DFT results

| crystal | system | theory | remark | result |
|---|---|---|---|---|
| gas-phase reaction ReCl(CO)5 → Re(CO)5 + Cl | - | ωB97M-V//PBE0-D3(BJ) | - | bond dissociation enthalpy at 298 K 363.3 kJ/mol; ΔG_r at 298 K and 1 bar 323 kJ/mol; ΔG_r at 500 K and 1 bar 294 kJ/mol; ΔG_r at 700 K and 1 bar 266 kJ/mol |
| a-InGaZnO4 | reaction In-O + H2O → In-OH + H-O of one molecule with one In-O bond, at one 2.12 Å bond picked for a low transition state, with the attacked In bonded to 6 O, and the leaving O to 1 Zn and 2 In at angles of 116° and 138° to the bond | r²SCAN+rVV10 | barely checked against measurements; a learned potential made the glass; other bonds change too; probably about 0.2 eV too low, to judge by coupled cluster on molecules; the search is unsure in glasses with a metal; includes the molecule's move from another atom, where it may react more easily; the attacked bond doesn't fully break | E_TS − E(lowest state of the molecule beside the bond) 0.11 eV |
| fluorinated monoclinic ZrO2(001), with 7.5 bridging F per nm², after adsorbing 7.5 HF per nm² | 1.07 nm² cell | r²SCAN+rVV10 | a rebuilt layer, which a real surface needn't reach | broken backbonds per supercell 4 |
| aqueous InCl2(H2O)-SbH2 + H3PO4 reaction (In–Sb cleavage, InSb cluster model) | 3 further explicit waters, etchant at 1 mol/L, a path on which the metal first binds the new group | PBE0-D3(BJ)/SMD//B3LYP-D4 | this method missed its lab check; includes the metal's uptake of water; the metal may hold too few waters | free energy of the product complex with respect to the isolated reactants at 25 °C 49.1 kJ/mol |
| polar orthorhombic Hf0.5Zr0.5O2 (space group 29) with a cation-site Ti fraction of 6.25% | (111) film at -2% biaxial strain, one quasi-random Hf15Zr15Ti2O64 cell, uniform polarization reversal through the tetragonal structure | PBEsol | the same calculation in r2SCAN+rVV10 missed its lab check; real films switch at far lower fields | intrinsic coercive field from the maximum slope of the switching path, forward 10.7 MV/cm; intrinsic coercive field for backward switching, from the steepest slope of the energy path 10.0 MV/cm |
| dissociation of adsorbed CHNH2 into CHNH* and H* on Si-terminated C54 TiSi2(111) | - | r²SCAN+rVV10//rev-vdW-DF2 | the same calculation in rev-vdW-DF2 missed its lab check | forward activation barrier from the adsorbed reactant 1.08 eV |
| amorphous In-Ga-Zn oxide (In:Ga:Zn = 10:1:1) | O atom (bonded to 2 In and 1 Zn; 1.75 Å from the defect) at interstitial H (charge +1; as a hydroxyl; nearest metals Zn at 2.2 Å, In at 2.5 Å, In at 2.6 Å, In at 2.7 Å and In at 2.9 Å) | LAK on r²SCAN geometries | such values missed their lab check; a learned potential made the glass | ¹⁷O QCC (C_Q) 4.53 MHz |
| gas-phase bond fission of HfFCl3 yielding HfCl3 + F | - | CCSD(T)//ωB97X-D3(BJ) | not checked against measurements | dissociation energy at 0 K 6.86 eV |